Simulation summary

formula & space group & method & result \\
\hline
orthorhombic GaPd4 & Fdd2, no. 43 & r²SCAN & ρλ product along the least favorable axis 15.7 ×10⁻¹⁶ Ω m² \\
Ba5PtAu2O & Cmc21 & r²SCAN & C44 6.4 GPa; C55 15.9 GPa; C66 12.6 GPa \\
orthorhombic RbPSeS2 & Immm, no. 71 & r2SCAN+rVV10 & effective mass of electrons 0.86 m_e \\
trigonal cerium oxyselenide & P-3m1, no. 164 & r2SCAN shifted to the HSE06 gap & refractive index extrapolated to infinite wavelength 2.26; electronic part of the relative permittivity (εel) 5.10; real refractive index (589 nm) 2.41; birefringence Δn at long wavelengths 0.011; birefringence Δn at 589 nm 0.084; energy at which direct absorption first reaches 1 per micrometre 2.71 eV \\
Sr2Cu3Si2 & C2/m & r²SCAN & ρλ product along the least favorable axis 28.4 ×10⁻¹⁶ Ω m² \\
K2Sn3Cl8 & C2/m & r2SCAN+rVV10 & hole eff. mass (b direction) 2.8 m_e; m*h (26° off [101]) 11 m_e; m*h (14° off [10−1]) 30 m_e \\
La6RhIn3 & Pnnm & r²SCAN & Bader partial charge averaged over La sites 1.09 e; Bader partial charge averaged over Rh sites -1.93 e; Bader partial charge averaged over In sites -1.54 e \\
rhombohedral Ru3NiLa2 & R-3m, no. 166 & r²SCAN & E_f -0.2 eV/atom \\
monoclinic C2H6F3NOSi & P21/c, no. 14 & r2SCAN+rVV10 & electric field gradient Vzz at N 11.8 ×10²¹ V/m²; ηQ(N) 1; absolute value of the nuclear quadrupole coupling constant of nitrogen 5.82 MHz; highest NQR transition frequency for N 5.82 MHz; electric field gradient Vzz at Si -2.07 ×10²¹ V/m²; ηQ(Si) 0.15 \\
hexagonal Cr3RbSe3 & P63/m, no. 176 & r2SCAN shifted to the HSE06 gap & computed absorption edge offset above Eg 0.01 eV; energy at which direct absorption first reaches 10 per micrometre 1.81 eV; α at 589 nm (direct transitions only) 15 per μm; ideal solar conversion efficiency of a 0.5 micron thick PV cell without phonon-assisted absorption 29.3 % \\
cubic PtCa6Sr2 & Fm-3m, no. 225 & r²SCAN & volume 42 Å³/atom \\
monoclinic Au2Ag3La2 & C2/m, no. 12 & r²SCAN & electric field gradient Vzz at La 3.43 ×10²¹ V/m²; ηQ(La) 0.58; absolute value of the nuclear quadrupole coupling constant of lanthanum 17.1 MHz; highest NQR transition frequency for La 3.54 MHz \\